Calculations on Ge₃Si [No. 115] with r²SCAN yield a nearest neighbours (Ge–Si) of 2.41 Å and a nearest neighbours (Ge–Ge) of 2.45 Å.